Computed values

When Ga1 In1 O3 (space group R3c, #161) (+0.8% uniaxial strain parallel to [11-20]) is calculated with HSE06@PBE, the theoretical band-gap energy is 3.31 eV. Measurements on unstrained Ga1 In1 O3 (β-Ga2O3 type, C2/m) find a band gap of 3.3 eV (approximate).